DFT results

Task: estimate the PET-OMat-S (machine-learned potential) result for HfWN2 (P4/mmm).
Answer: V/N 11 A^3/atom

Task: estimate the r2SCAN+D4 result for Se (Pmma) (ε_biax = +2.4% in the (100) plane).
Answer: N(E) within ~0.2 eV of EF 0.476 states/eV per atom

Q: What does PET-OMat-S+D3(BJ) (machine-learned potential) give for HfZrO4 (P-4m2) (+1.6% uniaxial strain along [110])?
A: The V/N is 11 A^3/atom.

Q: What does PET-OMAD-S (machine-learned potential) give for Fe3NiP4 (Pm) (+1.5% strain applied along the [100] axis)?
A: The V/N is 11 A^3/atom.

Q: What does BLYP give for Cu6SnSb (Pmm2) (remark: doubtful: it relaxed to a cell whose proportions differ from the given one's by over 8%)?
A: The N(E) within ~0.2 eV of EF is 0.289 states/eV per atom.

Task: estimate the MACE-MPA-0 (machine-learned potential) result for NbTi3O8 (C2/m) (+1.2% uniaxial strain along [100]).
Answer: strain energy 0.603 meV atom⁻¹ and uniaxial stress σ (positive in tension) 1.468 GPa

Task: estimate the DFT (PBEsol) result for NbWS4 (P-6m2).
Answer: calculated band gap Eg 0.0 eV

Task: estimate the HSE06@PBE result for AlInSb2 (P-4m2) (+1.5% uniaxial deformation along [001], cell otherwise fixed).
Answer: calculated band gap Eg 1.2 eV

Q: What does PET-OMat-S+D3(BJ) (machine-learned potential) give for GaBP2 (R3m) (remark: without LO-TO splitting)?
A: The highest-frequency Γ mode without LO–TO splitting is 724 cm-1.

Q: What does DFT (PBE) give for MoRe (Cmm2) (under 3 GPa)?
A: The N(E) within ~0.2 eV of EF is 0.915 states/eV per atom.

Task: estimate the DFT-LDA result for WMo2AlN4 (Cm).
Answer: calculated band gap Eg 0.0 eV

Q: What does r2SCAN meta-GGA give for TaNbN2 (Pm) (+1% strain applied along the [100] axis)?
A: The a-axis length is 5.273 Å, the unit-cell edge length b is 2.908 Å, the c-axis lattice parameter is 9.010 Å, the theoretical density is 10.88 g/cm^3, the average distance from each atom to its closest neighbor is 2.081 Å and the shortest Nb–neighbor distance in the first coordination shell is 2.172 Å.

Task: estimate the Stillinger-Weber (force field) result for Zn2SSe (P3m1) (remark: without LO-TO splitting).
Answer: highest-frequency Γ mode without LO–TO splitting 446 cm-1

Task: estimate the r2SCAN meta-GGA result for ZrPtSSe3 (P3m1) (remark: doubtful: it includes the strain energy of another functional's geometry).
Answer: formation energy -1.1 eV atom⁻¹

Q: What does DFT (PBEsol) give for GaAlP2 (P-4m2) (-0.75% strain applied along the [001] axis)?
A: The mean transverse normal strain is 0.248 %.

Q: What does DFT (PBE) give for InP (P-6m2)?
A: The theoretical density is 5.469 g/cm^3, the average distance from each atom to its closest neighbor is 2.812 Å, the a-axis length is 3.865 Å, the c-axis lattice parameter is 3.422 Å and the shortest In nearest-neighbor distance is 2.812 Å.
Experiment gives InP (zincblende, F-43m) a density of 4.8 g/cm³.